2H-WSe<sub>2</sub> in P6<sub>3</sub>/mmc, substitutional titanium impurity at the tungsten site, 2H polytype, at the measured lattice, charge 0, atom: W with 6 Se at 2.51 to 2.53 Å, 3.3 Å from the defect | HSE06 ΔSCF on r2SCAN geometries (remark: such values missed their lab check, which had only other elements; the ground state's spin is unsure) | core-level W 4f binding-energy shift (relative to the perfect crystal) -0.22 eV
InGaZnO<sub>4</sub> in P2/m, complex of a substitutional tungsten impurity at the indium site and an interstitial fluorine atom, Ga and Zn ordered in rows, charge +2, on the In site with 6 O at 2.17 to 2.23 Å, atom: W with 6 O at 1.75 to 2.09 Å, part of the defect | PBEsol ΔSCF on r2SCAN geometries (remark: such values missed their lab check, which had only other elements; less sure, as charge may have moved towards the hole) | core-level W 4f binding-energy shift (relative to W on Ga's site at charge +3) -0.74 eV
2H-WS2 in P63/mmc, Mo on W's site, 2H polytype, at the measured lattice, charge 0, atom: W with 6 S at 2.40 Å, 3.2 Å from the defect | r2SCAN ΔSCF (remark: such values missed their lab check, which had only other elements) | core-level W 4f binding-energy shift (relative to the perfect crystal) 0.01 eV | initial-state part of the W 4f shift (relative to the perfect crystal) 0.01 eV | final-state (screening) part of the W 4f shift (relative to the perfect crystal) 0.00 eV
ordered Hf<sub>0.5</sub>Zr<sub>0.5</sub>O<sub>2</sub> in Pc, complex of a substitutional tungsten impurity at the hafnium site and interstitial oxygen, polar orthorhombic phase, Hf and Zr in alternate (001) planes, charge +2, on the O site with 2 Zr at 2.04 to 2.16 Å and 1 Hf at 2.13 Å, atom: W with 7 O at 1.86 to 2.14 Å, part of the defect | r2SCAN ΔSCF (remark: such values missed their lab check, which had only other elements) | core-level W 4f binding-energy shift (relative to W on Hf's site at charge +2) -0.08 eV | initial-state part of the W 4f shift (relative to W on Hf's site at charge +2) -0.06 eV | final-state (screening) part of the W 4f shift (relative to W on Hf's site at charge +2) -0.02 eV